Within LDA, an atomically thin sheet of GaInSeTe (bilayer, 0° twist, Se atop Te) (remark: doubtful: the gap is so narrow that the bands may be crossed or inverted) is found to have a theoretical minimum direct energy gap of 0.098 eV.
An atomically thin sheet of SnSe2 (two monolayers in the same orientation, selenium above selenium) was studied in HSE06@PBE, where its theoretical minimum direct energy gap equals 1.732 eV.